First-principles data

Crystal, Symmetry, System, Theory, Remark, Formation energy [eV per atom], measured
TaWCo4, P63mc, -, GGA-PBEsol, -, -0.15, -
MgZr3Sc3Sn, Pm, -, rSCAN, doubtful: it includes the strain energy of another functional's geometry, -0.19, -
CdHg2Se3, Cc, -, SOGGA11, -, -0.38, -
AlB2-type hafnium diboride, P6/mmm, -, HSE06 hybrid DFT, doubtful: it includes the strain energy of another functional's geometry, -1.09, "formation enthalpy -336.2 kJ/mol, or -1.161 eV/atom (hexagonal)"
In7GaSe8, R3m, "2D sheet, 1 layer", r2SCAN+D3(BJ), -, -0.60, -
Hf2TaC2N, P3m1, -, MACE-MPA-0 (machine-learned potential), -, -1.15, -
Sr3V2O5H2, Immm, -, DFT-LDA, not the ground state; doubtful: it includes the strain energy of another functional's geometry, -2.55, -
In2Sn5, Immm, -, HSE06 hybrid DFT, doubtful: it includes the strain energy of another functional's geometry, 0.14, -
In2ZrSe3, P21/m, -, PET-OMAD-S (machine-learned potential), doubtful: it includes the strain energy of another functional's geometry, -0.80, -
Fe5Co4Ni, P4/m, -, GGA-PBEsol, -, 0.00, -
Sc2TaB2, C2/c, -, rev-vdW-DF2, doubtful: it includes the strain energy of another functional's geometry, -0.24, -
Zr2Cu3Al, Fmmm, -, r2SCAN meta-GGA, -, -0.25, -
TaNbW4Mo10, P4/mmm, -, DFT-LDA, doubtful: it includes the strain energy of another functional's geometry, -0.06, -
Ag3Pd3InSb, Imm2, -, optB86b-vdW, doubtful: it includes the strain energy of another functional's geometry, -0.19, -
Sr2SnSb2, P4/mbm, -, HSE06 hybrid DFT, doubtful: it includes the strain energy of another functional's geometry, -0.76, -
Ti5VAg8, Cmmm, -, r2SCAN meta-GGA, not the ground state; doubtful, 0.05, -
Fr4K2ICl5, P-3m1, -, PET-MAD-S 1.6 (machine-learned potential), -, -2.08, -
Ga5AlP5Sb, Pmm2, -, rSCAN, doubtful: it includes the strain energy of another functional's geometry, -0.46, -
AuAg, Pmma, -, HSE06 hybrid DFT, doubtful: it includes the strain energy of another functional's geometry, -0.05, "Ag0.5Au0.5 (alloy, Fm-3m): formation enthalpy -0.95 kcal/mol, or -0.0412 eV/atom (solid solution)"
MgSc2Br6, C2/m, -, rVV10, -, -1.79, -
SrCa3Pt, Pm-3m, -, GGA-PBEsol, -, -0.42, -
WMoS2Se2, C2/m, -, r2SCAN meta-GGA, doubtful: it includes the strain energy of another functional's geometry, -0.79, -
YSc2Al2N5, C2/m, -, r2SCAN meta-GGA, -, -1.71, -
Pt2S3Se, C2/m, "2D sheet, 1 layer", SevenNet-0+D3(BJ) (machine-learned potential), -, -0.29, -